First-principles data

Compound	Space group	System	Method	Remark	Result
B1 lead telluride	-	Pt on the Pb site (PtPb), 1/16 substitution	r²SCAN	doubtful	total spin moment m_s of the cell 0.500 μB; maximum atom-resolved spin moment 0.149 μB
Al2Ge2O7	P21/m, #11	Sb on the Ge site (SbGe) (site 1 of 2), 1/8 substitution	vdW-DF	-	total spin moment m_s of the cell 1 μB; maximum atom-resolved spin moment 0.324 μB
SrCaMnO4	I4mm, #107	neutral Ca-on-Mn antisite defect (CaMn), cell size N_atoms = 28	GGA-PBEsol	-	total spin moment m_s of the cell 1 μB; maximum atom-resolved spin moment 2.283 μB
alpha-cadmium diphosphide	-	Ni on the P site (NiP) (site 2 of 2), 1/16 substitution	PBEsol+U	doubtful	total spin moment m_s of the cell 1 μB
vanadium pentoxide (V2O5)	Fdd2, #43	neutral missing O atom (Va_O) (site 3 of 3), cell size N_atoms = 28	LDA+U	-	total spin moment m_s of the cell 2 μB; maximum atom-resolved spin moment 1.058 μB
chromium antimony trisulfide (CrSbS3)	Pnma, #62	Br on the S site (BrS) (next to 2 Cr and 1 Sb), 1/24 substitution	r2SCAN+rVV10	doubtful: the moment doesn't fit the electron count, so bands are partly filled on this k-mesh	total spin moment m_s of the cell 24.55 μB; maximum atom-resolved spin moment 2.948 μB
alpha-lead(II) oxide	P4/nmm, #129	Ag on the Pb site (AgPb), doped with 12.5% silver	rev-vdW-DF2	-	total spin moment m_s of the cell 1 μB; maximum atom-resolved spin moment 0.363 μB
Ba2LaTaO6	R-3, #148	Sr on the La site (SrLa), 1/4 substitution	OFR2	-	total spin moment m_s of the cell 0.999 μB; maximum atom-resolved spin moment 0.053 μB
Cd5ZnS2Se4	P31m, #157	neutral S-on-Cd antisite defect (SCd) (next to 1 S and 3 Se), cell size N_atoms = 36	WC	-	total spin moment m_s of the cell 2 μB; maximum atom-resolved spin moment 0.842 μB
Cs3BP2	C2/c, #15	Sn on the P site (SnP), 1/8 substitution	MVS	-	total spin moment m_s of the cell 0.998 μB; maximum atom-resolved spin moment 0.213 μB
Rb2TeN2	C2/c, #15	O on the N site (ON), 1/12 substitution	GGA-PBEsol	-	total spin moment m_s of the cell 1 μB; maximum atom-resolved spin moment 0.297 μB
H4MnAs3NS6	R3, #146	C on the N site (CN), 1/4 substitution	r2SCAN+rVV10	-	total spin moment m_s of the cell 19 μB; maximum atom-resolved spin moment 4.432 μB
uranium oxytelluride (UOTe)	P4/nmm, #129	neutral missing U atom (VU), cell size N_atoms = 24	PBEsol+U	-	total spin moment m_s of the cell 14.16 μB; maximum atom-resolved spin moment 1.684 μB
H2CuFe2As2O10	P-1, #2	P on the As site (PAs), 1/4 substitution	GGA-PBEsol	not the ground state; doubtful	total spin moment m_s of the cell 18 μB; maximum atom-resolved spin moment 3.834 μB
Ru3Co	P-6m2, #187	neutral C in an interstitial position (C_i), cell size N_atoms = 36	GGA-PBEsol	doubtful	total spin moment m_s of the cell 8.188 μB
WAlO4	C2/m, #12	vanadium on the W site, 1/6 substitution	r2SCAN+D3(BJ)-ATM	-	total spin moment m_s of the cell 1 μB; maximum atom-resolved spin moment 0.817 μB
Cd2HgSTe2	I-4m2, #119	neutral Hg-on-S antisite defect (HgS), cell size N_atoms = 30	GGA-PBEsol	-	total spin moment m_s of the cell 0.091 μB; maximum atom-resolved spin moment 0.008 μB
KSb4F13	I-4, #82	neutral missing Sb atom (VSb), cell size N_atoms = 36	r²SCAN	-	total spin moment m_s of the cell 1 μB; maximum atom-resolved spin moment 0.174 μB
InAl5AsSb5	P3m1, #156	Pb on the Al site (PbAl) (site 1 of 5), 1/20 substitution	GGA-PBEsol	doubtful: the moment doesn't fit the electron count, so bands are partly filled on this k-mesh	total spin moment m_s of the cell 0.555 μB; maximum atom-resolved spin moment 0.063 μB
Cs2K2HgSb2	R-3m, #166	Ag on the Hg site (AgHg), 1/4 substitution	r2SCAN+D3(BJ)	-	total spin moment m_s of the cell 1 μB; maximum atom-resolved spin moment 0.138 μB
FeCo7Ni2	P3m1, #156	Zn on the Co site (ZnCo) (site 3 of 7), doped with 14.3% zinc	r²SCAN	doubtful	total spin moment m_s of the cell 14.38 μB
MgMoN2	P63/mmc	La substituting for Mo, 1 in 8	LDA	doubtful	total spin moment m_s of the cell 0.000 μB; maximum atom-resolved spin moment 0.000 μB
alpha-silver gallium oxide	-	Se on the Ag site (SeAg), 1/7 substitution	GGA-PBEsol	doubtful	total spin moment m_s of the cell 0.220 μB; maximum atom-resolved spin moment 0.040 μB
Ta2NbVO10	Amm2, #38	Mo on the Ta site (Mo_Ta) (site 1 of 2), 1/4 substitution	OFR2	-	total spin moment m_s of the cell 1 μB; maximum atom-resolved spin moment 0.322 μB